Calculated properties

With RPBE, we obtain for the (410) symmetrical tilt grain boundary with a Σ17 misorientation about [001] in face-centred cubic iridium (remark: not checked against measurements) a W_sep of 3.70 J m-2.
Calculations on the Σ29 (520)[001] symmetric tilt grain boundary in bcc Ta with r2SCAN (remark: not checked against measurements; the work of separation may be too high; may not be converged) yield a W_sep of 3.85 J m-2.
Calculations on the Σ3 (441)/(225)[1-10] asymmetric tilt grain boundary in rock-salt TiN with RPBE (remark: not checked against measurements; the cut leaves faces that lie above the crystal's plain ones) yield a W_sep of 3.70 J m-2.
With r2SCAN, we obtain for the (313) twin interface in TiSi2 (C54 structure) (with a the shortest axis and c the longest) (remark: not checked against measurements) a W_sep of 2.45 J m-2.
Calculations on a junction of two bcc Mo(110) electrodes separated by O at 44.5 atoms per nm² (listed from the bottom up, close-packed rows parallel) with PBEsol (remark: the same calculation in r2SCAN missed its lab check; an idealized interface; the parted faces rebuild; a lower structure may exist) yield a minimum work of separation of 0.81 J m-2.
Calculations on the Σ27 (115)[1-10] symmetric tilt grain boundary in L12 Al3Sc with RPBE (remark: not checked against measurements) yield a W_sep of 1.83 J m-2.
With PBEsol, we obtain for the (31-42) twin in hcp Ti (remark: not checked against measurements; may depend on the cell's size; the boundary is a wide layer) a W_sep of 3.85 J m-2.
With r2SCAN, we obtain for the (22-41)[1-100] symmetric tilt grain boundary in hcp Re (remark: not checked against measurements; a lower structure may exist; the work of separation may be too high; may not be converged) a W_sep of 5.35 J m-2.